Calculated properties

| crystal | symmetry | theory | real relative permittivity (n² − k²) at 633 nm | imaginary part of the dielectric function at 633 nm |
|---|---|---|---|---|
| NiCo₈S₈ pentlandite | - | r²SCAN | 1.3 | 24 |
| RhIrPt2 | R3m | r²SCAN | -28 | 29 |
| PdCu₂Au₂Zn₂ | C2/m | r²SCAN | -12 | 8.6 |
| CaMg₃Zn | P2₁/m | r²SCAN | -18 | 16 |
| Nb3Zn3N | Fd-3m | r²SCAN | 4.1 | 22 |
| Chevrel-phase TbMo₆S₈ | - | r²SCAN | 21 | 13 |
| Ti₂InN MAX phase | - | r²SCAN | 2.8 | 22 |
| Ta₂Nb₂Ru | I4/mmm | r²SCAN | -7.0 | 30 |